Calculations on the gas-phase dissociation ZnMe(iBu) → Zn(iBu) + CH3 with CCSD(T)//ωB97X-D3(BJ) (remark: not checked against measurements) yield a D_0 of 3.16 eV.
With ωB97M-V//ωB97X-D3(BJ), we obtain for the gas-phase dissociation CoH(cod) → Co(cod) + H (cod: 1,5-cyclooctadiene) (remark: not checked against measurements; a ground state's spin is unsure; spin-contaminated) a D_0 of 2.81 eV.
Calculations on the gas-phase dissociation Mg(EtCp)(NH2) → Mg(NH2) + EtCp with B2GP-PLYP-D3(BJ)//ωB97X-D3(BJ) (remark: not checked against measurements) yield a D_0 of 3.51 eV.
Calculations on the reaction TiF4(CO)(g) → TiF3(CO)(g) + F(g) with CCSD(T)//ωB97X-D3(BJ) (remark: not checked against measurements) yield a D_0 of 5.62 eV.
With PBE0-D3(BJ)//ωB97X-D3(BJ), we obtain for the gas-phase dissociation Co(CO)(NO)(py) → Co(NO)(py) + CO (py: pyridine) (remark: not checked against measurements; the double hybrid and the other functionals disagree) a D_0 of 1.37 eV.
Calculations on the gas-phase dissociation ScH(NEtMe)2 → Sc(NEtMe)2 + H with B2GP-PLYP-D3(BJ)//ωB97X-D3(BJ) (remark: not checked against measurements) yield a D_0 of 3.10 eV.
Calculations on the reaction MgCl(NiPr2)(g) → Mg(NiPr2)(g) + Cl(g) with ωB97M-V//ωB97X-D3(BJ) (remark: not checked against measurements) yield a D_0 of 5.04 eV.
With PBE0-D3(BJ)//ωB97X-D3(BJ), we obtain for the gas-phase dissociation Cu(nacnac)(PF3) → Cu(PF3) + nacnac (nacnac: N,N'-dimethyl-2,4-pentanediiminato) (remark: not checked against measurements) a D_0 of 4.40 eV.
Calculations on the gas-phase dissociation CrO2(OH)(OtBu) → CrO2(OtBu) + OH with r2SCAN-D4//ωB97X-D3(BJ) (remark: not checked against measurements; the double hybrid and the other functionals disagree) yield a D_0 of 3.79 eV.
With CCSD(T)//ωB97X-D3(BJ), we obtain for the gas-phase dissociation BMe2(dmae) → BMe(dmae) + CH3 (dmae: 2-dimethylaminoethoxo) (remark: not checked against measurements) a D_0 of 4.11 eV.
Calculations on the gas-phase dissociation W(CO)5(NMe3) → W(CO)5 + NMe3 with B2GP-PLYP-D3(BJ)//ωB97X-D3(BJ) (remark: not checked against measurements) yield a D_0 of 1.76 eV.
Calculations on the gas-phase dissociation TiPh(OMe)3 → TiPh(OMe)2 + OCH3 with PBE0-D3(BJ)//ωB97X-D3(BJ) (remark: not checked against measurements) yield a D_0 of 4.12 eV.